Computed values

Ga3BNSb3 (#38), constrained to the Ga3BNAs3 lattice; r2SCAN meta-GGA; near-Fermi-level density of states (DOS, window half-width ≈ 0.2 eV) 0.127 states/eV per atom
CoAuCu (#156), biaxial ε_∥ = +1%, (11-20) plane; DFT (PBEsol); near-Fermi-level density of states (DOS, window half-width ≈ 0.2 eV) 0.965 states/eV per atom; mean Fermi velocity ⟨v_F⟩ 3.373 10⁵ m/s; spin polarisation of the electronic states near the Fermi level -67.82 %; largest single-site spin moment (m_max) 1.734 μB; energy difference ΔE with respect to the unstrained lattice 2.195 meV per atom; avg. in-plane stress (+ = tension) 2.486 GPa
Ag7Cu (Fmmm); WC; near-Fermi-level density of states (DOS, window half-width ≈ 0.2 eV) 0.268 states/eV per atom
Mo3Co (#65); AM05; near-Fermi-level density of states (DOS, window half-width ≈ 0.2 eV) 0.744 states/eV per atom; mean Fermi velocity ⟨v_F⟩ 4.205 10⁵ m/s